Calculated properties

Crystal & Case & Method & Remark & Result \\
\hline
vacuum-separated Hf0.5Zr0.5O2 (112) slab containing 8 cation planes and constructed from the tetragonal structure (space group P42/nmc) & 1 HCl adsorbed on each side of the slab per 37 Å² cell, Hf and Zr on alternating planes, indexed to a 3.6 × 3.6 × 5.2 Å bulk cell & PBEsol on r2SCAN+rVV10 geometries & not checked against measurements; it may have no barrier to the lower form; only metastable & surface energy per unit area (mean of both faces, relative to the crystal and free HCl at 0 K) 0.55 J m-2; energy above the monoclinic bulk (space group P21/c), with HCl referenced to the free molecule at 0 K 265.0 meV per cation \\
vacuum-separated ZrO2 (001) slab containing 5 cation planes and constructed from the antipolar orthorhombic structure (space group Pbca) & indexing cell: 10.1 × 5.3 × 5.1 Å, adsorbates: none & PBEsol on r2SCAN+rVV10 geometries & not checked against measurements; it may have no barrier to the lower form; only metastable & surface energy per unit area (mean of both faces) 1.69 J m-2; relative energy with the bulk monoclinic (P21/c) phase set to zero 598.3 meV per cation; magnitude of the vacuum-level offset between the two faces 0.00 eV \\